First-principles data

| crystal | space group | system | expt. | theory | result |
|---|---|---|---|---|---|
| AlTaO4 | P2/c | - | - | DFT-r2SCAN | rigidity modulus 112 GPa; Young's modulus of elasticity 289 GPa |
| Sn2SiS4 | P21 | - | - | r2SCAN+rVV10 | rigidity modulus 11 GPa; Young's modulus of elasticity 29 GPa |
| ZnTa2O6 | R3 | - | ZnTa2O6 (Pbcn): band gap = 4.36 eV | r2SCANh | theoretical VBM–CBM gap 4.77 eV |
| Bi2Te3-type In2Te3 | - | - | - | rev-vdW-DF2 | total magnetic moment per atom 0.00 μ_B/atom |
| LaSbSiO6 | P312 | temperature: 300 | - | DFT-r2SCAN | lattice thermal conductivity along the c axis at room temperature (BTE, r2SCAN) 7.63 W m-1 K-1 |
| SrV4O9 | P4/n | temperature: 300 | - | r2SCAN+U | Γ_4ph/Γ_total of heat-carrying phonons at room temperature (r2SCAN+U, BTE) 6.5 %; phonon mean free path at 50% cumulative lattice thermal conductivity at room temperature (BTE, r2SCAN+U) 55.0 nm |
| Rh3InBi2 | P63/mcm | spin-orbit: if heavy | - | Ziman's formula (on r2SCAN's electron-phonon coupling, with PBEsol's spin-orbit correction) | phonon-limited TCR at room temperature (r2SCAN, including any SOC correction) 0.342 % per K |
| TiMoC2 | I41/amd | (100) surface | - | DFT-r2SCAN | WF 3.89 eV |
| CuPt-ordered In0.5Ga0.5P | - | - | - | DFT-r2SCAN | lattice contribution to the thermal conductivity along a at room temperature (Boltzmann transport, r2SCAN functional) 45.74 W m-1 K-1; phonon thermal conductivity along b at room temperature from r²SCAN Boltzmann transport calculations 45.74 W m-1 K-1; lattice thermal conductivity along the c axis at room temperature (BTE, r2SCAN) 42.45 W m-1 K-1; Λ_50 at room temperature (phonon BTE, r2SCAN) 332.1 nm; isotropic average of the lattice thermal conductivity tensor at room temperature without isotopic disorder (phonon Boltzmann equation, r2SCAN meta-GGA) 45.84 W m-1 K-1; 4ph scattering rate Γ_4ph normalised by the total rate for heat-carrying modes at room temperature (BTE with r2SCAN force constants) 20.1 % |
| (SF3)(BF4) | F23 | - | - | optB86b-vdW | density 1.64 g cm⁻³; energy relative to competing phases 56 meV per atom |
| Pd3SnO8 | P2/m | - | - | DFT-r2SCAN | atomic volume 12.3 Å³/atom |
| KMgInS3 | Cmcm | - | - | vdW-DF3-opt2 | total magnetic moment per atom 0.00 μ_B/atom |
| Ca4FeAl5Si6O24(OH)2 | Pm | - | - | r2SCAN+U | lowest zone-center optical phonon frequency 66 cm-1 |
| Ca11Bi2O11 | C2/m | - | - | rev-vdW-DF2 | density 4.58 g cm⁻³; energy relative to competing phases 45 meV per atom; electronic DOS g(E_F) 0.06 per eV per atom |
| Ca5Al2P6 | Pbam | - | - | DFT-r2SCAN | density 2.56 g cm⁻³; energy relative to competing phases 12 meV per atom; E_coh 4.13 eV/atom |
| Nb6PtAs | Pm-3 | - | - | r2SCAN+rVV10 | E_form -0.40 eV/atom |